[DFT (PBEsol)] TiMoMn₄ (space group F-43m), -0.8% isotropic strain within the (001) plane (remark: doubtful: the average over energy may be far from the value at the Fermi level itself, and can even change the other way): electronic density of states near the Fermi level (within about 0.2 eV) = 1.579 states/eV per atom
[mBEEF] MgSc₄Al₅ (space group P4/mmm), +3% isotropic strain within the (001) plane: electronic density of states near the Fermi level (within about 0.2 eV) = 0.542 states/eV per atom
[r2SCAN meta-GGA] Nb₃Ru₄Al (space group R-3m), using the Nb₃Ru₄In cell parameters (remark: doubtful: the average over energy may be far from the value at the Fermi level itself, and can even change the other way): electronic density of states near the Fermi level (within about 0.2 eV) = 0.994 states/eV per atom
[DFT (PBEsol)] Pd₂Pt₆Si (space group Immm), uniaxially strained by -0.5% along [010]: electronic density of states near the Fermi level (within about 0.2 eV) = 1.015 states/eV per atom, E_strain = 0.238 meV per atom, uniaxial stress (+ tensile, − compressive) = -1.249 GPa
[TM] Pd₄AuIn (space group C2/m), +1.6% isotropic strain within the (001) plane: electronic density of states near the Fermi level (within about 0.2 eV) = 0.496 states/eV per atom
[AM05] Rh₂NiCuAl₄ (space group Amm2): electronic density of states near the Fermi level (within about 0.2 eV) = 0.384 states/eV per atom
[M11-L] Sc₅Sb₄Se (space group I4/m): electronic density of states near the Fermi level (within about 0.2 eV) = 0.346 states/eV per atom
[BEEF-vdW] Ta4Ni (space group I4/m): electronic density of states near the Fermi level (within about 0.2 eV) = 1.106 states/eV per atom